compound	space group	theory	remark	Ba2Pt2Ga3Sn–Ba2Pt2Ga3Pb mixing energy (Cm endmembers as reference) [meV per atom]
Ba4Pt4Ga6SnPb	P1, triclinic	N12	doubtful: it includes the strain energy of another functional's geometry	0.241